Formula  Space group  Case  Method  Result
Pt2Si  I4/mmm  Sb substituting for Pt, 12.5% Sb  DFT-r2SCAN  mean density of states in a window of roughly ±0.4 eV centred on EF 0.388 states/eV per atom
L12 TiPt3  Pm-3m  Mo substituting for Ti, 1 in 8  DFT-HSE06  mean density of states in a window of roughly ±0.4 eV centred on EF 0.295 states/eV per atom; spin polarization around the Fermi energy 31.89 %; total spin moment ms of the cell 2.814 μB; maximum local spin moment 1.925 μB
ordered Ta₀.₅Nb₀.₅B  #123  -  DFT-PBEsol  mean density of states in a window of roughly ±0.4 eV centred on EF 0.210 states/eV per atom; ΔE_mix vs. Fm3̄m TaB and Fm3̄m NbB -1.732 meV/atom
ordered Hf₀.₅Zr₀.₅B₂  #191  -  r2SCAN+D3(BJ)-ATM  mean density of states in a window of roughly ±0.4 eV centred on EF 0.088 states/eV per atom
ordered In₀.₈Ga₀.₂As₀.₂Sb₀.₈  #160  neutral As-on-In antisite defect (As(In)) (site 1 of 4), 30 atoms/cell  DFT-HSE06  mean density of states in a window of roughly ±0.4 eV centred on EF 0.087 states/eV per atom
La2Pd3TiGe4  P-4m2  neutral Pd vacancy (4-fold site), 30-atom cell  DFT-r2SCAN  mean density of states in a window of roughly ±0.4 eV centred on EF 0.485 states/eV per atom
NiTiSc  #189  Mg-on-Sc substitution (Mg(Sc)), 1 of 9 replaced  DFT-PBEsol  mean density of states in a window of roughly ±0.4 eV centred on EF 0.934 states/eV per atom
Ti2ZrMoC4  R3m  -  DFT-HSE06  mean density of states in a window of roughly ±0.4 eV centred on EF 0.196 states/eV per atom
Zn₉Zr₂Y  #12  Hf-on-Zr substitution (Hf(Zr)), 1 of 6 replaced  BLYP  mean density of states in a window of roughly ±0.4 eV centred on EF 0.675 states/eV per atom
Ni₄Sc₃Ge₂Si₂  #71  -  DFT-PBEsol  mean density of states in a window of roughly ±0.4 eV centred on EF 0.520 states/eV per atom
MgPt3  I4/mmm  neutral Mg vacancy, 32-atom cell  DFT (LDA)  mean density of states in a window of roughly ±0.4 eV centred on EF 0.754 states/eV per atom
Ni₅Fe  #38  -  DFT-r2SCAN  mean density of states in a window of roughly ±0.4 eV centred on EF 0.998 states/eV per atom; spin polarization around the Fermi energy -70.35 %; maximum local spin moment 3.042 μB
PdScSi  #62  Ge-on-Si substitution (Ge(Si)), 1 of 8 replaced  r2SCAN+SOC  mean density of states in a window of roughly ±0.4 eV centred on EF 0.516 states/eV per atom
Ba2Au6ZnGa  R-3m  -  DFT-HSE06  mean density of states in a window of roughly ±0.4 eV centred on EF 0.369 states/eV per atom
VWS₃Te  #156  neutral vanadium monovacancy (v(V)) (6-fold site), 36 atoms/cell  rVV10  mean density of states in a window of roughly ±0.4 eV centred on EF 0.356 states/eV per atom; spin polarization around the Fermi energy -12.61 %; total spin moment ms of the cell 2.415 μB; maximum local spin moment 0.698 μB
Hf5ZrC4N2  P3m1  S substituting for C (site 1 of 4), 1 in 16  DFT-PBEsol  mean density of states in a window of roughly ±0.4 eV centred on EF 0.203 states/eV per atom